Computed values

We ran r2SCAN+rVV10 on Sr2LaAu6 in P6/mmm and found that its interfacial adhesion work W_adh with α-alumina (0001) (DFT, r²SCAN+rVV10) is 2.20 J/m^2 and its wetting ratio on sapphire(0001) (r2SCAN+rVV10) is 1.02.